First-principles data

- reaction OH* → H* + O* on Mo/Si-terminated tetragonal MoSi2(110): rev-vdW-DF2 (remark: not checked against measurements) reaction energy with each species adsorbed separately -0.38 eV